DFT results

| Crystal | Symmetry | System | Functional | Remark | Result | observed |
|---|---|---|---|---|---|---|
| CdZnPF | P-6m2 | (11-20) surface, 8.1 Å film | r2SCAN meta-GGA | - | IP 5.32 eV | - |
| Ga5AlN6 | P31m | neutral Ga vacancy (site 2 of 2), 36-atom cell | GGA-PBE | - | avg. 1NN radial relaxation around the defect (+ outward, − inward) 0.212 Å; maximum change in position of a host atom 0.217 Å | - |
| GeSi5N8 | Pm | neutral N vacancy (site 8 of 8), 28-atom cell | DFT-LDA | doubtful | net spin magnetisation per cell 0.481 μB; maximum spin magnetic moment on a single atom 0.066 μB | - |
| AlBN₂ | - | film with its surfaces parallel to the (11-20) planes, approx. thickness: 9 Å, orientation: {110} (parent cubic basis), substitution: As for outermost N | HSE06@PBE | - | theoretical electronic band gap 2.54 eV | - |
| monoclinic ordered Sn₀.₁Si₀.₄Ge₀.₅ | Cm | point defect Ga_Si (site 4 of 4), 1 of 12 replaced | PET-OMat-S (machine-learned potential) | - | ΔE_sub -0.04 eV | - |
| CoS2 | Pa-3 | - | GGA-PBE | - | N(E) within ~0.4 eV of EF 0.527 states/eV per atom; DOS spin polarization near EF 35.01 %; maximum spin magnetic moment on a single atom 0.769 μB | ordered moment 0.882 μB (pyrite type, single crystal, for Co, 20 K, unpolarised neutron diffraction) |
| orthorhombic BaPbHfZrO₆ | Pmmm | - | revPBE | - | mean atomic volume 15.0 Å^3/atom | - |
| orthorhombic FeCoPtNi | Pmmm | - | PET-OMat-S (machine-learned potential) | - | B0 179 GPa | - |